DFT results

| Compound | Symmetry | System | Functional | Remark | ΔQ (-1/-2) [amu^½ Å] | Largest atomic displacement between the -1 and -2 charge states [angstrom] |
|---|---|---|---|---|---|---|
| rutile TiO2 | P42/mnm | Os on Ti's site, net spin 1 μB at charge -1 and 0 μB at charge -2 | r2SCAN | the spin is unsure; depends on the cell's size | 1.75 | 0.08 |